Simulation summary

Q: What does r2SCAN give for Ba4Pt3Cu in Pmm2?
A: The wavelength of the reflectance dip is 660 nm and the reflectance at the dip minimum is 38 %.

Task: estimate the r2SCAN result for InF3 in Pnma.
Answer: density of states effective mass for electrons 0.40 m0, effective density of states in the conduction band at 300 K 6.2e+18 cm⁻³, energy separation to the next conduction band 2.99 eV, hole effective mass 4.8 m0, mh* (DOS) 18 m0 and effective density of states in the valence band at 300 K 1.9e+21 cm⁻³

Task: estimate the r2SCAN result for AgMnS2 in Cm.
Answer: net spin moment 0.0 μB per atom

Task: estimate the r2SCAN result for MgCoGa in Imma.
Answer: net spin moment 0.5 μB per atom

Task: estimate the r²SCAN+rVV10 result for Na3CeZr2Te6 in C2/m.
Answer: Js 0.094 T and spin polarization P at the Fermi energy 66 %

Task: estimate the r2SCAN result for Sc3Rh2Si3 in Cmcm.
Answer: 450 nm reflectance 47 %, 550 nm reflectance 44 %, 633 nm reflectance 49 % and 650 nm reflectance 49 %

Q: What does r²SCAN+rVV10 give for AgTeSe2 in P4/mmm?
A: The Ag-4d N(EF) per eV per Ag atom is 0.21, the Te-5s N(EF) per eV per Te atom is 0.036, the Te-5p N(EF) per eV per Te atom is 0.51 and the Se-4p N(EF) per eV per Se atom is 0.51.

Task: estimate the r2SCAN result for D023 zirconium trialuminide.
Answer: ρλ along the worst axis 30.9 ×10⁻¹⁶ Ω m²